DFT results

Sc2TiMnSi2 (space group P-4m2, #115), neutral Mn self-interstitial (Mn_{i}), 24-atom cell by r2SCAN (remark: doubtful) => mean density of states in a window of roughly ±0.4 eV centred on E_F 0.642 states/eV per atom, spin polarization around the Fermi energy -15.04 %, M_tot per cell 7.688 Bohr magnetons, highest spin magnetic moment among all atomic sites 3.119 Bohr magnetons
Nb5Mo5Si6 (space group P1, #1), neutral Si vacancy (VSi) (site 4 of 5), 32-atom cell by HSE06 => mean density of states in a window of roughly ±0.4 eV centred on E_F 0.443 states/eV per atom
BaPd4Bi2 (space group P42/mnm), Sb substituting for Bi, 1 in 8 by PBEsol => mean density of states in a window of roughly ±0.4 eV centred on E_F 0.562 states/eV per atom
BaCu2Al3 (space group P6/mmm), neutral Cu-on-Al antisite, 36-atom cell by r2SCAN+rVV10 => mean density of states in a window of roughly ±0.4 eV centred on E_F 0.381 states/eV per atom
Ti5TaC5 (space group P-1, #2), neutral C vacancy (VC) (site 3 of 3), 33-atom cell by PBEsol (remark: doubtful: it relaxed to a cell whose proportions differ from the given one's by over 8%) => mean density of states in a window of roughly ±0.4 eV centred on E_F 0.361 states/eV per atom
MoPtNi2 (space group I4/mmm) by optB88-vdW => mean density of states in a window of roughly ±0.4 eV centred on E_F 0.869 states/eV per atom
Zr3B4 (space group Immm, #71), neutral C interstitial (C_{i}), 35-atom cell by rev-vdW-DF2 => mean density of states in a window of roughly ±0.4 eV centred on E_F 0.345 states/eV per atom
BaRh2P2 (space group I4/mmm, #139) by HSE06 => mean density of states in a window of roughly ±0.4 eV centred on E_F 0.451 states/eV per atom